CdO3Pb [R-3, no. 148] by SevenNet-0 (machine-learned potential) → bulk modulus K 107 GPa
S3Sc2 [R-3c, no. 167] by r²SCAN → bulk modulus K 88 GPa